Simulation summary

formula	space group	functional	mixing energy relative to CaZnPH and CaZnAsH in the P63mc structure [meV/atom]
Ca2Zn2AsPH2	Cm	DFT (PBEsol)	1.911